| compound | system | theory | remark | minimum Al–Ru bond length [Å] | longest Al–Ru bond length [Å] | shortest Al–Al bond [Å] | max. Al-Al bond distance [Å] | bond length between surface Al and adsorbate F [Å] | bond length between surface Al and adsorbate C [Å] |
|---|---|---|---|---|---|---|---|---|---|
| clean RuAl(110) surface | surface Al atom (bonded to 6 Ru and 4 Al, and to F and C of the adsorbate; level with the adsorbate-free surface's top heavy atom) beside reacted hexafluorobutadiene (split into 3 × F (on Al and Ru) and C4F3 (on Al and Ru)), coverage 1.00 per nm² | r2SCAN+rVV10 | other products may be lower | 2.53 | 2.68 | 2.97 | 3.01 | 1.79 | 2.13 |